{"formula": "vacuum-separated ZrO2 (100) slab containing 6 cation planes and constructed from the antipolar orthorhombic structure (space group Pbca)", "case": "2 O replaced with 2 NH per face per 27 Å² surface unit cell, indices based on a 10.1 × 5.3 × 5.1 Å unit cell", "xc": "r2SCAN+rVV10", "remark": "not checked against measurements; sensitive to the arrangement of H", "absolute difference in E_vac between the top and bottom surfaces [eV]": 0.00, "shift in bulk-based ionization potential from the bare-slab value (averaged over both surfaces) [eV]": -1.47}